DFT results

Within r2SCAN+D3(BJ), scandium(III) selenide [R-3] is found to have a hole effective mass mh* harmonically averaged over directions of 0.339 mₑ.
Within DFT (LDA), Al2GaInP3Sb [Cm] is found to have a hole effective mass mh* harmonically averaged over directions of 0.199 mₑ.